Simulation summary

1. BaAuGe in P-6m2: GGA-PBEsol electrons' mean free path at 300 K 2.177 nm
2. TaNb₃C₂Se₄ in Cm: HSE06+D3(BJ) volume 16.2 Å³/atom
3. KNaAg₂C₄N₄ in P2/m, under 8 GPa pressure: GGA-PBEsol longest distance from Ag to its first shell of neighbours 2.005 Å, change in volume -30.73 %
4. CuAgIn₂S₂Se₂ in P1: PBEsol0 computed band gap 1.57 eV
5. CdZn₂Se₃ in P3m1, under 1.5 GPa pressure: PBEsol+D3(BJ) (remark: without LO-TO splitting) highest zone-center phonon frequency 250 cm-1
6. AuBiS₂ in R-3m, (0001) biaxial strain, ε = +1.5%: LDA computed band gap 0.42 eV
7. Ca2AgCd in Fm-3m: HSE12s computed band gap 0.00 eV
8. Li₂TlSbO₄ in I-42m: HISS+SOC (remark: without LO-TO splitting) highest zone-center phonon frequency 762 cm-1
9. ordered Ta₀.₅Nb₀.₅Mo₄ in Cmmm, (001) biaxial strain, ε = +2%: GGA-PBEsol (remark: without LO-TO splitting) highest zone-center phonon frequency 262 cm-1
10. InO in I4/mmm, under 4 GPa pressure: r²SCAN volume 17.6 Å³/atom
11. Ag2CdI4 in I-42m, +1.2% biaxial strain in the (100) plane: vdW-DF-cx computed smallest direct gap 1.651 eV
12. CaMg₂S₃ in C2/m: GGA-PBEsol lattice constant a 6.534 Å, lattice constant b 3.773 Å, lattice constant c 9.238 Å, density 2.696 g/cm³, mean distance to the nearest neighbour 2.640 Å, mean distance from S to its 6 nearest neighbours 2.669 Å